Task: estimate the PET-OMat-S (machine-learned potential) result for marcasite-type RuP2 [Pnnm].
Answer: bulk modulus B 189 GPa

Task: estimate the DFT (LDA) result for AgGaTe2 [I-42d].
Answer: bulk modulus B 58 GPa
When it is measured, the bulk modulus is 35.7 GPa (chalcopyrite).

Task: estimate the SevenNet-l3i5+D3(BJ) (machine-learned potential) result for monoclinic ordered Bi2Se0.5S2.5 [Pm].
Answer: bulk modulus B 37 GPa

Task: estimate the PW91 result for tetragonal ordered AgAl0.5Ga0.5Te2 [I-4].
Answer: bulk modulus B 46 GPa

Q: What does SevenNet-l3i5+D3(BJ) (machine-learned potential) give for rhombohedral ordered In0.5Ga0.5AlO3 [R3]?
A: The bulk modulus B is 204 GPa.

Task: estimate the SevenNet-0 (machine-learned potential) result for rhombohedral ordered Hf1.5Zr0.5Mo0.5W0.5N3 [R3].
Answer: bulk modulus B 253 GPa

Q: What does DFT-PBEsol give for rhombohedral TiSiC2 [R3m]?
A: The bulk modulus B is 190 GPa.

Q: What does PET-OMat-S (machine-learned potential) give for cubic ordered Hf0.75Zr0.125Ti0.125N [Fm-3m]?
A: The bulk modulus B is 252 GPa.

Q: What does DFT-PBE give for Y2InGaAl2N6 [P1]?
A: The bulk modulus B is 146 GPa.

Task: estimate the SevenNet-l3i5 (machine-learned potential) result for TaNb6N7 [P-6m2].
Answer: bulk modulus B 337 GPa

Q: What does MACE-MPA-0 (machine-learned potential) give for trigonal ordered Ga0.5Al0.5As0.5Sb0.5 [P3m1]?
A: The bulk modulus B is 58 GPa.

Q: What does DFT-PBE give for monoclinic CdZnNb2O7 [C2]?
A: The bulk modulus B is 77 GPa.

Q: What does PET-OMAD-S (machine-learned potential) give for TiNbGe2 [Cmmm]?
A: The bulk modulus B is 136 GPa.

Task: estimate the MACE-MPA-0 (machine-learned potential) result for orthorhombic MoCr3B4 [Amm2].
Answer: bulk modulus B 316 GPa

Task: estimate the SevenNet-0 (machine-learned potential) result for rhombohedral ordered ScAl0.5Ga0.5O3 [R3].
Answer: bulk modulus B 197 GPa

Q: What does DFT-PBEsol give for trigonal ordered CuIn0.5Ga0.5O2 [P-3m1]?
A: The bulk modulus B is 150 GPa.

Task: estimate the MACE-MPA-0 (machine-learned potential) result for orthorhombic ordered Mg0.5Cd0.25Zn0.25O [Amm2].
Answer: bulk modulus B 94 GPa

Q: What does SevenNet-l3i5 (machine-learned potential) give for cubic Te3Se5 [Pm-3m]?
A: The bulk modulus B is 71 GPa.

Task: estimate the SevenNet-l3i5 (machine-learned potential) result for monoclinic ordered Al0.5In1.5O3 [Cm].
Answer: bulk modulus B 120 GPa

Q: What does SevenNet-l3i5 (machine-learned potential) give for monoclinic ordered Sn1.5Ge0.5SiN4 [Pm]?
A: The bulk modulus B is 122 GPa.

Task: estimate the MACE-MPA-0 (machine-learned potential) result for orthorhombic ordered Ga0.5Al0.5P0.25As0.75 [Amm2].
Answer: bulk modulus B 78 GPa

Q: What does PET-OMat-S (machine-learned potential) give for triclinic ordered In0.75Ga0.25Te [P-1]?
A: The bulk modulus B is 33 GPa.

Task: estimate the DFT-r2SCAN result for cubic ordered CdSe0.75S0.25 [P-43m].
Answer: bulk modulus B 54 GPa

Task: estimate the PET-OMAD-S (machine-learned potential) result for Si3C2Ge [Imm2].
Answer: bulk modulus B 152 GPa

Task: estimate the PET-OMat-S (machine-learned potential) result for Pd5Ni [P-3m1].
Answer: bulk modulus B 162 GPa

Task: estimate the MACE-MPA-0+D3(BJ) (machine-learned potential) result for rhombohedral GaInO3 [R-3].
Answer: bulk modulus B 180 GPa

Q: What does MACE-MPA-0 (machine-learned potential) give for monoclinic Mg5HgSTe3Se2 [Cm]?
A: The bulk modulus B is 39 GPa.

Task: estimate the PET-OMat-S (machine-learned potential) result for trigonal InGa5P3As3 [P31m].
Answer: bulk modulus B 62 GPa

Q: What does MACE-MPA-0 (machine-learned potential) give for orthorhombic CoCu3 [Cmcm]?
A: The bulk modulus B is 137 GPa.

Q: What does DFT-PBEsol give for monoclinic AlInGa4P4As2 [Cm]?
A: The bulk modulus B is 76 GPa.

Q: What does PET-OMAD-S (machine-learned potential) give for monoclinic BiSbSTe2 [Cm]?
A: The bulk modulus B is 31 GPa.

Q: What does PET-MAD-S 1.6 (machine-learned potential) give for Ga10SbP7As2 [Pm]?
A: The bulk modulus B is 71 GPa.